Relaxed structures from a DFT study of a Si dangling bond (backed by three O) near the interface of SiO2 on Si(001) (model 4)

They can include metastable forms and reference structures, such as a clean host or a free molecule. Learned potentials proposed many of the starting structures, and made any amorphous part.

A reaction's end (FH6O109Si165, net moment 1 μB), relaxed in r2SCAN:
281
Lattice="11.5491 0 0 0 11.5491 0 0.6552 -0.0234 34.7783" pbc="T T T"
Si 10.501 0.017 0.221
O 7.77 7.348 0.256
Si 6.178 11.215 0.359
O 9.932 1.506 0.52
Si 6.215 7.727 0.538
Si 1.32 0.009 0.769
Si 1.335 3.957 0.793
O 6.25 1.205 0.891
Si 10.493 4.208 0.925
Si 1.5 7.696 1.05
O 5.552 6.351 1.083
Si 10.654 7.718 1.052
O 9.708 10.761 1.386
O 5.912 3.777 1.662
Si 1.874 1.955 2.016
Si 9.829 2.27 2.004
Si 6.008 9.554 2.019
Si 5.982 2.203 2.164
Si 1.995 5.728 2.228
Si 1.949 9.7 2.151
Si 5.855 5.302 2.29
Si 9.957 5.921 2.347
Si 9.888 9.453 2.359
Si 3.917 1.886 3.328
Si 4.009 9.603 3.346
Si 7.934 1.952 3.44
Si 0.09 1.925 3.527
Si 7.884 5.729 3.476
Si 7.849 9.512 3.511
Si 3.932 5.637 3.576
Si 0.209 9.635 3.728
Si 0.223 5.758 3.76
Si 3.985 7.675 4.788
Si 4.002 11.524 4.75
Si 7.894 11.526 4.782
Si 3.928 3.71 4.88
Si 7.912 3.822 4.875
Si 7.818 7.622 4.888
Si 0.16 0.047 4.961
Si 0.147 3.781 4.98
Si 0.203 7.697 5.042
Si 5.938 -0.005 6.137
Si 5.92 3.792 6.174
Si 5.882 7.661 6.206
Si 2.133 11.541 6.237
Si 2.077 3.76 6.31
Si 9.77 3.814 6.303
Si 2.154 7.685 6.302
Si 9.751 7.664 6.264
Si 9.753 11.531 6.253
Si 5.917 9.613 7.537
Si 5.938 1.889 7.564
Si 9.756 1.885 7.638
Si 2.112 5.726 7.619
Si 5.9 5.722 7.552
Si 9.772 5.749 7.626
Si 2.117 9.623 7.63
Si 9.758 9.594 7.603
Si 2.107 1.866 7.667
Si 7.823 5.744 8.933
Si 7.824 9.59 8.935
Si 4.046 1.903 8.985
Si 7.83 1.897 8.976
Si 11.697 1.873 8.982
Si 4.026 5.723 8.977
Si 11.713 5.74 8.956
Si 4.043 9.616 8.983
Si 11.699 9.586 8.955
Si 7.839 3.844 10.317
Si 11.701 3.821 10.326
Si 4.032 7.656 10.324
Si 7.833 7.659 10.303
Si 11.71 7.652 10.321
Si 4.038 11.541 10.348
Si 7.828 11.501 10.301
Si 11.675 11.501 10.331
Si 4.038 3.822 10.363
Si 2.08 3.818 11.683
Si 5.964 3.847 11.73
Si 9.762 3.851 11.682
Si 2.094 7.632 11.674
Si 5.945 7.645 11.71
Si 9.765 7.655 11.663
Si 2.071 11.503 11.652
Si 5.958 11.533 11.714
Si 9.732 11.518 11.674
Si 2.047 1.876 13.001
Si 9.697 1.918 13.016
Si 2.093 9.569 12.995
Si 5.919 9.586 13.031
Si 9.762 9.581 13.009
Si 6.016 1.92 13.069
Si 2.095 5.723 13.083
Si 5.972 5.748 13.137
Si 9.771 5.761 13.085
Si 4.025 1.819 14.269
Si 11.62 1.902 14.317
Si 11.715 9.598 14.325
Si 11.701 5.773 14.444
Si 3.99 9.51 14.38
Si 7.842 9.613 14.364
Si 4.021 5.698 14.469
Si 7.895 5.785 14.545
Si 7.891 2.003 14.557
Si 4.048 11.466 15.644
Si 3.978 3.664 15.679
Si 11.615 3.788 15.72
Si 7.914 11.51 15.737
Si 11.71 11.532 15.657
Si 3.981 7.633 15.822
Si 11.699 7.748 15.771
Si 7.829 7.779 15.82
Si 7.998 3.944 16.071
Si 2.116 0.29 16.892
Si 2.02 3.367 16.862
Si 5.964 0.046 17.006
Si 9.849 11.264 17.047
Si 9.777 8.146 17.086
O 6.788 4 17.211
Si 5.907 7.601 17.176
Si 2.035 7.709 17.169
O 2.048 1.832 17.443
Si 5.432 3.116 17.422
Si 9.96 3.971 17.404
O 5.94 1.583 17.527
O 9.857 9.712 17.602
H 5.943 6.253 17.797
O 1.975 4.332 18.161
O 2.169 10.893 18.201
O 5.996 10.636 18.324
O 9.878 0.693 18.393
O 9.753 7.208 18.422
Si 1.859 5.882 18.596
O 4.628 3.32 18.819
Si 2.427 9.41 18.798
Si 5.572 9.167 18.879
Si 9.85 2.24 18.992
Si 10.357 5.795 18.971
O 3.982 9.215 19.194
O 0.391 6.003 19.288
H 8.925 11.286 19.516
O 3.122 6.109 19.567
O 8.462 2.363 19.823
O 11.069 2.479 20.048
F 8.3 10.843 20.053
O 1.614 9.443 20.202
O 6.299 8.79 20.281
Si 4.571 2.803 20.36
O 9.649 5.524 20.404
O 6.034 2.268 20.737
O 5.434 6.34 20.73
O 0.902 0.439 20.789
O 3.61 1.573 20.809
Si 3.957 5.711 20.877
Si 7.554 2.417 21.16
O 4.099 4.125 21.163
Si 6.324 7.555 21.329
Si 11.698 1.75 21.355
Si 1.379 10.546 21.374
O 7.832 7.056 21.533
Si 9.3 6.424 21.717
Si 10.364 9.241 21.727
O 7.711 3.831 21.943
O 10.381 7.611 21.909
O 3.109 6.347 22.08
O 7.972 1.287 22.242
O 1.002 2.819 22.237
O 2.747 10.932 22.16
Si 3.632 0.758 22.254
O 10.565 1.152 22.323
O 11.775 9.876 22.308
H 4.994 0.377 22.619
O 9.104 9.82 22.583
O 5.687 7.957 22.759
O 9.337 5.481 23.045
Si 9.264 1.386 23.226
O 3.044 1.763 23.401
Si 8.441 4.166 23.35
Si 1.92 2.914 23.593
Si 2.845 5.977 23.617
O 9.316 2.89 23.842
O 2.558 4.393 23.784
O 1.551 6.852 24.056
Si 8.748 10.242 24.094
Si 5.391 7.535 24.287
O 9.196 0.239 24.354
O 4.196 6.443 24.411
O 7.161 10.164 24.352
O 7.345 4.447 24.507
O 1.051 2.622 24.94
O 6.747 6.934 24.962
O 9.534 9.213 25.047
O 5.037 8.867 25.141
Si 0.914 7.063 25.517
Si 6.117 10.006 25.57
Si 7.239 5.566 25.658
O 11.167 6.105 25.743
O 11.963 8.581 25.842
O 5.204 2.413 25.922
O 5.303 11.366 25.866
H 5.452 3.291 26.236
Si 10.468 9.034 26.342
O 8.65 5.677 26.415
Si 0.936 2.299 26.517
O 2.106 6.57 26.496
Si 5.5 1.113 26.819
O 11.267 1.276 26.788
O 6.134 5.119 26.775
Si 10.058 6.244 26.927
O 6.989 9.549 26.878
O 2.288 1.581 27.02
O 10.396 10.393 27.17
O 9.904 7.823 27.27
O 7.012 1.06 27.386
O 0.716 3.623 27.421
Si 10.654 0.255 27.876
O 2.694 10.689 27.935
Si 2.596 6.591 28.024
O 4.531 1.02 28.136
Si 5.725 5.922 28.137
O 4.133 6.121 28.146
Si 2.944 0.726 28.21
O 10.578 5.443 28.233
O 6.566 7.302 28.233
O 4.865 9.238 28.233
Si 6.44 8.919 28.262
O 9.342 0.951 28.488
O 2.458 8.113 28.529
Si 11.922 4.625 28.641
Si 7.815 1.35 28.747
Si 3.352 9.435 28.706
O 1.634 5.621 28.881
O 7.63 2.918 29.112
O 11.631 11.459 29.111
O 6.18 5.086 29.427
O 7.222 9.532 29.536
O 2.302 1.099 29.671
O 7.243 0.535 30.015
O 11.665 3.879 30.039
Si 6.738 3.762 30.152
Si 0.948 0.458 30.349
O 3.438 9.751 30.272
O 5.447 2.955 30.722
H 7.077 6.865 30.742
Si 7.301 10.637 30.727
O 11.603 1.534 31.149
O 7.658 4.221 31.403
O 1.323 10.8 31.369
Si 11.659 3.117 31.458
O 6.895 7.465 31.47
Si 2.543 9.764 31.599
O 8.673 10.585 31.603
O 6.033 10.517 31.72
O 2.013 8.283 32.006
Si 5.005 2.602 32.246
O 4.36 7.099 32.222
O 4.515 1.079 32.329
O 1.439 3.301 32.339
O 10.435 3.637 32.367
Si 5.913 7.007 32.663
O 3.589 10.228 32.737
Si 4.935 11.116 32.739
O 3.905 3.646 32.78
O 2.198 5.72 32.794
Si 2.873 7.186 32.848
Si 7.181 4.202 32.965
Si 9.214 10.314 33.109
O 6.309 2.853 33.188
Si 2.451 4.169 33.238
O 6.248 5.504 33.169
O 9.537 8.73 33.151
O 10.051 6.115 33.269
O 10.601 11.077 33.53
Si 10.009 4.518 33.666
O 6.151 8.04 33.895
O 8.443 4.17 33.954
Si 9.78 7.473 34.134
O 8.089 10.802 34.178
H 2.742 0.063 34.294
O 5.479 11.106 34.252
O 2.936 7.664 34.385

A reaction's end (FH6O109Si165, net moment 1 μB), relaxed in r2SCAN:
281
Lattice="11.5491 0 0 0 11.5491 0 0.6552 -0.0234 34.7783" pbc="T T T"
Si 10.501 0.014 0.219
O 7.761 7.349 0.234
Si 6.181 11.21 0.361
O 9.927 1.502 0.513
Si 6.209 7.727 0.538
Si 1.318 0.004 0.766
Si 1.333 3.952 0.791
O 6.254 1.202 0.882
Si 10.492 4.203 0.922
Si 1.493 7.691 1.046
O 5.552 6.345 1.074
Si 10.649 7.713 1.05
O 9.7 10.751 1.371
O 5.91 3.772 1.647
Si 1.875 1.949 2.011
Si 9.826 2.265 2
Si 6.007 9.55 2.019
Si 1.948 9.694 2.144
Si 5.982 2.2 2.158
Si 1.994 5.724 2.222
Si 5.853 5.295 2.284
Si 9.952 5.915 2.342
Si 9.884 9.449 2.355
Si 3.918 1.878 3.322
Si 4.007 9.595 3.343
Si 7.932 1.947 3.435
Si 0.088 1.919 3.52
Si 7.88 5.723 3.469
Si 7.849 9.506 3.509
Si 3.93 5.628 3.571
Si 0.206 9.631 3.719
Si 0.22 5.752 3.753
Si 4 11.516 4.746
Si 3.984 7.666 4.782
Si 7.891 11.52 4.777
Si 3.926 3.702 4.875
Si 7.91 3.816 4.87
Si 7.817 7.613 4.883
Si 0.158 0.041 4.955
Si 0.144 3.775 4.975
Si 0.2 7.692 5.034
Si 5.935 11.534 6.131
Si 5.918 3.783 6.167
Si 5.881 7.65 6.2
Si 2.13 11.533 6.23
Si 9.751 11.522 6.246
Si 2.074 3.754 6.304
Si 9.767 3.806 6.299
Si 2.151 7.678 6.293
Si 9.749 7.654 6.259
Si 5.898 5.712 7.545
Si 5.915 9.601 7.528
Si 5.934 1.879 7.553
Si 9.754 1.876 7.631
Si 2.108 5.72 7.609
Si 9.77 5.74 7.623
Si 2.114 9.614 7.62
Si 9.757 9.584 7.597
Si 2.102 1.857 7.657
Si 7.819 5.733 8.93
Si 7.82 9.576 8.929
Si 11.698 9.575 8.948
Si 4.043 1.893 8.973
Si 7.827 1.886 8.967
Si 11.695 1.864 8.975
Si 4.023 5.714 8.968
Si 11.712 5.731 8.953
Si 4.04 9.603 8.973
Si 7.836 3.83 10.31
Si 11.702 3.809 10.321
Si 4.029 7.646 10.318
Si 7.83 7.648 10.3
Si 11.709 7.643 10.319
Si 4.034 11.528 10.334
Si 7.824 11.489 10.292
Si 11.675 11.49 10.322
Si 4.032 3.812 10.351
Si 2.073 11.488 11.638
Si 2.082 3.803 11.676
Si 5.954 3.834 11.716
Si 9.761 3.846 11.669
Si 2.093 7.617 11.669
Si 5.939 7.633 11.703
Si 9.761 7.644 11.658
Si 5.951 11.521 11.7
Si 9.73 11.508 11.66
Si 2.054 1.856 12.992
Si 9.694 1.911 12.996
Si 2.099 9.557 12.985
Si 5.908 9.579 13.022
Si 9.757 9.575 13.002
Si 5.999 1.907 13.055
Si 2.095 5.704 13.077
Si 5.964 5.731 13.123
Si 9.768 5.751 13.082
Si 4.023 1.794 14.282
Si 11.619 1.896 14.293
Si 11.714 9.584 14.311
Si 11.702 5.76 14.44
Si 3.988 9.496 14.386
Si 7.835 9.607 14.358
Si 7.882 2.011 14.531
Si 4.02 5.676 14.467
Si 7.888 5.772 14.534
Si 11.729 11.53 15.63
Si 3.98 3.645 15.687
Si 11.636 3.765 15.709
Si 4.046 11.441 15.672
Si 7.879 11.53 15.712
Si 3.979 7.611 15.819
Si 11.704 7.738 15.759
Si 7.815 7.763 15.803
Si 7.98 3.926 16.051
Si 2.107 0.284 16.907
Si 2.027 3.349 16.873
Si 9.834 11.187 16.926
Si 5.966 0.046 17.029
Si 9.769 8.108 17.042
O 6.798 3.974 17.225
Si 5.904 7.587 17.173
Si 2.035 7.699 17.168
Si 5.43 3.106 17.432
Si 9.958 3.937 17.367
O 2.039 1.82 17.481
O 5.915 1.567 17.595
O 9.826 9.684 17.578
H 5.96 6.258 17.836
O 1.978 4.316 18.177
O 2.087 10.88 18.218
O 9.746 7.177 18.391
O 6.1 10.631 18.351
O 9.933 0.572 18.507
Si 1.851 5.872 18.587
O 4.647 3.346 18.845
Si 2.425 9.405 18.796
Si 10.351 5.772 18.949
Si 5.584 9.171 18.859
Si 9.847 2.28 19.032
O 3.997 9.288 19.169
H 10.002 11.464 19.236
O 0.38 5.98 19.282
O 3.099 6.117 19.577
O 8.442 2.313 19.825
O 11.047 2.471 20.101
O 1.651 9.435 20.234
O 6.306 8.812 20.281
F 10.147 9.878 20.314
Si 4.571 2.828 20.377
O 9.637 5.535 20.392
O 5.412 6.363 20.734
O 0.891 0.435 20.792
O 3.62 1.588 20.829
O 6.032 2.303 20.794
Si 3.937 5.727 20.883
Si 7.557 2.445 21.181
O 4.086 4.143 21.185
Si 6.301 7.576 21.328
Si 11.715 1.747 21.397
Si 1.407 10.553 21.381
O 7.809 7.072 21.534
Si 9.287 6.465 21.675
O 10.331 7.705 21.784
Si 10.355 9.314 21.8
O 7.77 3.866 21.926
O 3.096 6.368 22.088
O 2.745 10.964 22.192
Si 3.649 0.782 22.277
O 8.002 1.311 22.251
O 1.022 2.817 22.26
O 11.779 9.892 22.304
O 10.588 1.136 22.369
H 5.007 0.383 22.636
O 9.094 9.907 22.602
O 5.675 7.989 22.758
O 9.372 5.547 23.021
Si 9.283 1.425 23.256
Si 8.486 4.224 23.338
O 3.074 1.79 23.425
Si 1.94 2.93 23.621
Si 2.84 6.001 23.626
O 9.359 2.943 23.826
O 2.56 4.416 23.8
O 1.54 6.873 24.058
Si 8.738 10.294 24.134
Si 5.386 7.563 24.289
O 9.181 0.292 24.395
O 4.191 6.471 24.414
O 7.155 10.196 24.369
O 7.376 4.491 24.48
O 1.061 2.632 24.955
O 6.748 6.961 24.95
O 9.553 9.245 25.034
O 5.031 8.893 25.142
Si 0.909 7.074 25.524
Si 6.107 10.027 25.591
Si 7.239 5.592 25.65
O 11.155 6.124 25.739
O 11.964 8.595 25.845
O 5.228 2.434 25.932
O 5.297 11.389 25.88
H 5.461 3.312 26.255
Si 10.472 9.054 26.346
O 8.645 5.698 26.416
Si 0.944 2.317 26.538
O 2.099 6.569 26.493
O 6.125 5.133 26.749
Si 5.51 1.134 26.835
O 11.277 1.291 26.801
Si 10.053 6.262 26.932
O 6.989 9.559 26.882
O 2.3 1.607 27.037
O 10.394 10.415 27.164
O 9.894 7.844 27.263
O 7.026 1.063 27.39
O 0.713 3.648 27.423
Si 10.664 0.267 27.89
O 2.716 10.709 27.926
Si 2.596 6.604 28.022
O 4.541 1.049 28.15
Si 5.724 5.926 28.125
O 4.132 6.131 28.132
Si 2.955 0.744 28.225
O 10.578 5.468 28.235
O 6.57 7.303 28.205
O 4.872 9.244 28.24
Si 6.447 8.918 28.27
O 9.352 0.959 28.5
O 2.459 8.132 28.503
Si 11.92 4.645 28.652
Si 3.357 9.449 28.704
Si 7.822 1.35 28.759
O 1.632 5.643 28.885
O 7.636 2.917 29.12
O 11.648 11.453 29.11
O 6.174 5.072 29.397
O 7.238 9.527 29.534
O 2.306 1.105 29.681
O 7.242 0.527 30.015
O 11.661 3.892 30.04
Si 6.731 3.763 30.15
O 3.426 9.759 30.268
Si 0.951 0.461 30.358
O 5.443 2.954 30.713
Si 7.307 10.63 30.734
H 7.203 6.792 30.849
O 11.592 1.541 31.132
O 7.644 4.246 31.396
O 1.325 10.807 31.378
Si 11.652 3.122 31.461
O 6.876 7.458 31.459
Si 2.54 9.763 31.605
O 8.68 10.585 31.6
O 6.033 10.502 31.713
O 2.007 8.28 31.995
Si 5.003 2.595 32.24
O 4.353 7.105 32.212
O 4.523 1.069 32.313
O 1.436 3.296 32.332
O 10.425 3.639 32.361
Si 5.902 7.009 32.666
O 3.594 10.219 32.735
Si 4.939 11.108 32.738
O 3.899 3.634 32.77
O 2.199 5.712 32.775
Si 2.866 7.181 32.842
Si 7.174 4.207 32.965
O 9.544 8.728 33.139
Si 9.22 10.311 33.11
O 6.31 2.852 33.173
Si 2.448 4.164 33.239
O 6.235 5.504 33.166
O 10.046 6.115 33.259
O 10.605 11.079 33.522
Si 10.006 4.52 33.668
O 8.437 4.173 33.947
O 6.133 8.041 33.898
Si 9.78 7.473 34.131
O 8.087 10.795 34.169
O 5.483 11.104 34.247
H 2.732 0.061 34.286
O 2.924 7.658 34.376

A reaction's end (FH6O109Si165, net moment 1 μB), relaxed in r2SCAN:
281
Lattice="11.5491 0 0 0 11.5491 0 0.6552 -0.0234 34.7783" pbc="T T T"
Si 10.499 0.013 0.225
O 7.764 7.345 0.254
Si 6.172 11.213 0.359
O 9.93 1.503 0.523
Si 6.21 7.725 0.541
Si 1.318 0.003 0.773
Si 1.333 3.954 0.791
O 6.244 1.202 0.891
Si 10.49 4.204 0.926
O 5.549 6.347 1.084
Si 1.494 7.694 1.052
Si 10.648 7.714 1.056
O 9.705 10.758 1.389
O 5.907 3.773 1.663
Si 1.871 1.951 2.017
Si 9.826 2.267 2.007
Si 6.002 9.552 2.02
Si 5.978 2.2 2.166
Si 1.992 5.725 2.227
Si 1.944 9.695 2.156
Si 5.851 5.299 2.292
Si 9.953 5.916 2.35
Si 9.883 9.449 2.363
Si 3.913 1.881 3.331
Si 7.93 1.947 3.442
Si 4.005 9.598 3.351
Si 0.087 1.92 3.529
Si 7.879 5.724 3.479
Si 7.844 9.508 3.513
Si 3.927 5.632 3.579
Si 0.204 9.63 3.733
Si 0.22 5.753 3.761
Si 3.981 7.669 4.792
Si 3.998 11.519 4.754
Si 7.89 11.521 4.785
Si 3.924 3.704 4.883
Si 7.908 3.816 4.878
Si 7.813 7.617 4.891
Si 0.156 0.042 4.965
Si 0.144 3.776 4.983
Si 0.199 7.691 5.045
Si 5.933 11.537 6.141
Si 5.916 3.785 6.178
Si 5.878 7.653 6.211
Si 2.128 11.535 6.242
Si 2.074 3.754 6.316
Si 9.766 3.807 6.305
Si 2.15 7.678 6.308
Si 9.746 7.658 6.266
Si 9.748 11.525 6.256
Si 5.913 9.606 7.541
Si 5.934 1.882 7.568
Si 9.752 1.879 7.642
Si 2.108 5.719 7.625
Si 5.897 5.714 7.557
Si 9.767 5.742 7.627
Si 2.113 9.616 7.635
Si 9.754 9.587 7.606
Si 2.103 1.859 7.672
Si 7.821 5.735 8.937
Si 7.82 9.581 8.939
Si 4.043 1.895 8.991
Si 7.826 1.889 8.981
Si 11.692 1.865 8.988
Si 4.024 5.713 8.983
Si 11.706 5.732 8.961
Si 4.039 9.608 8.988
Si 11.694 9.578 8.959
Si 7.838 3.835 10.323
Si 11.694 3.813 10.331
Si 4.031 7.647 10.328
Si 11.704 7.644 10.325
Si 7.83 7.65 10.306
Si 7.825 11.492 10.307
Si 11.67 11.492 10.336
Si 4.035 3.812 10.371
Si 4.034 11.532 10.355
Si 2.073 3.809 11.688
Si 5.964 3.839 11.737
Si 9.758 3.837 11.694
Si 2.091 7.621 11.673
Si 5.944 7.638 11.715
Si 9.759 7.646 11.67
Si 2.067 11.493 11.657
Si 5.955 11.525 11.72
Si 9.728 11.506 11.681
Si 2.037 1.867 13.007
Si 9.696 1.901 13.03
Si 2.089 9.555 12.994
Si 5.923 9.578 13.039
Si 9.757 9.57 13.02
Si 6.02 1.913 13.076
Si 2.089 5.714 13.085
Si 5.969 5.741 13.143
Si 9.766 5.751 13.092
Si 4.022 1.822 14.26
Si 11.617 1.874 14.337
Si 11.715 9.582 14.329
Si 11.698 5.758 14.449
Si 3.987 9.502 14.375
Si 7.84 9.615 14.384
Si 4.015 5.69 14.472
Si 7.891 1.986 14.574
Si 7.891 5.775 14.553
Si 4.039 11.466 15.62
Si 3.968 3.657 15.684
Si 11.604 3.774 15.724
Si 11.697 11.497 15.677
Si 3.971 7.627 15.822
Si 11.69 7.734 15.776
Si 7.832 7.771 15.829
Si 7.916 11.501 15.777
Si 7.999 3.934 16.078
Si 2.121 0.271 16.889
Si 2.008 3.348 16.863
Si 5.936 0.042 16.998
Si 9.776 8.142 17.103
Si 9.85 11.256 17.102
O 6.785 3.982 17.214
Si 5.901 7.574 17.171
Si 2.027 7.695 17.173
O 2.046 1.813 17.442
Si 5.422 3.111 17.427
Si 9.958 3.974 17.414
O 5.9 1.57 17.542
O 9.857 9.697 17.632
H 5.931 6.228 17.794
O 1.957 4.311 18.164
O 2.259 10.876 18.199
O 5.91 10.615 18.313
O 9.988 0.745 18.355
O 9.748 7.207 18.441
Si 1.853 5.861 18.595
O 4.633 3.338 18.831
Si 2.427 9.388 18.809
Si 5.535 9.137 18.865
Si 9.863 2.238 18.994
Si 10.357 5.791 18.976
O 0.392 6.001 19.296
O 3.966 9.124 19.263
O 3.121 6.075 19.56
O 8.459 2.375 19.796
F 8.194 10.892 19.994
O 11.052 2.522 20.078
O 1.587 9.463 20.195
O 6.354 8.87 20.279
H 7.605 10.239 20.313
Si 4.596 2.819 20.37
O 9.656 5.53 20.417
O 6.042 2.225 20.726
O 5.428 6.432 20.676
O 0.9 0.471 20.779
O 3.6 1.621 20.832
Si 3.982 5.734 20.865
Si 7.565 2.402 21.136
O 4.197 4.162 21.184
Si 6.34 7.598 21.321
Si 11.704 1.782 21.36
Si 1.365 10.576 21.361
O 7.844 7.092 21.507
Si 9.303 6.433 21.721
Si 10.362 9.243 21.722
O 7.694 3.818 21.929
O 10.383 7.617 21.943
O 3.134 6.363 22.071
O 2.737 10.952 22.148
O 8.003 1.278 22.219
O 1.025 2.848 22.234
Si 3.621 0.778 22.26
O 11.759 9.906 22.298
O 10.604 1.18 22.365
H 4.983 0.385 22.617
O 9.082 9.838 22.552
O 5.704 7.99 22.751
O 9.299 5.489 23.045
Si 9.275 1.398 23.226
Si 8.41 4.166 23.339
O 3.038 1.765 23.423
Si 1.927 2.932 23.598
Si 2.864 5.989 23.606
O 9.289 2.9 23.847
O 2.585 4.405 23.78
O 1.566 6.86 24.044
Si 8.752 10.252 24.078
O 9.198 0.246 24.349
Si 5.404 7.556 24.28
O 7.166 10.169 24.346
O 4.213 6.462 24.398
O 7.309 4.455 24.489
O 1.048 2.657 24.941
O 6.761 6.953 24.949
O 9.556 9.219 25.011
O 5.043 8.883 25.136
Si 0.924 7.063 25.505
Si 7.235 5.574 25.643
Si 6.124 10.02 25.569
O 11.176 6.105 25.725
O 11.972 8.58 25.831
O 5.21 2.427 25.914
O 5.312 11.382 25.86
H 5.454 3.306 26.226
Si 10.474 9.037 26.318
O 8.656 5.668 26.386
Si 0.934 2.311 26.513
O 2.114 6.567 26.484
Si 5.504 1.129 26.814
O 11.268 1.282 26.775
O 6.131 5.138 26.764
Si 10.059 6.245 26.903
O 6.995 9.561 26.875
O 2.288 1.589 27.007
O 10.4 10.395 27.148
O 9.896 7.825 27.236
O 7.014 1.075 27.385
O 0.713 3.624 27.432
Si 10.657 0.256 27.861
O 2.7 10.698 27.922
Si 2.598 6.597 28.015
O 4.531 1.035 28.127
Si 5.728 5.931 28.132
O 4.135 6.126 28.148
Si 2.944 0.736 28.199
O 10.576 5.455 28.217
O 6.568 7.312 28.226
O 4.87 9.251 28.229
Si 6.445 8.928 28.26
O 9.345 0.948 28.476
O 2.461 8.123 28.507
Si 11.916 4.639 28.64
Si 7.822 1.355 28.745
Si 3.354 9.444 28.695
O 1.63 5.635 28.873
O 7.643 2.922 29.116
O 11.634 11.459 29.095
O 6.188 5.089 29.415
O 7.228 9.537 29.533
O 2.3 1.107 29.658
O 7.249 0.539 30.012
O 11.654 3.906 30.044
Si 6.743 3.768 30.148
Si 0.946 0.465 30.335
O 3.431 9.752 30.262
O 5.45 2.962 30.715
Si 7.304 10.641 30.727
H 7.084 6.862 30.754
O 11.599 1.545 31.127
O 7.656 4.233 31.402
O 1.321 10.81 31.358
Si 11.652 3.126 31.453
O 6.884 7.472 31.469
Si 2.538 9.77 31.592
O 8.673 10.587 31.605
O 6.032 10.522 31.713
O 2.008 8.29 32.002
Si 5.003 2.608 32.239
O 4.353 7.105 32.224
O 4.515 1.084 32.321
O 1.434 3.305 32.334
O 10.428 3.634 32.369
Si 5.906 7.012 32.664
O 3.586 10.234 32.727
Si 4.933 11.121 32.732
O 3.9 3.651 32.768
O 2.192 5.724 32.792
Si 2.865 7.191 32.847
Si 7.177 4.208 32.965
Si 9.212 10.313 33.112
O 6.304 2.859 33.182
Si 2.447 4.171 33.234
O 6.242 5.509 33.167
O 9.534 8.729 33.152
O 10.049 6.114 33.27
O 10.6 11.075 33.533
Si 10.005 4.516 33.668
O 6.145 8.041 33.899
O 8.437 4.174 33.954
Si 9.776 7.472 34.137
O 8.085 10.8 34.179
O 5.476 11.108 34.245
H 2.739 0.053 34.298
O 2.925 7.67 34.384
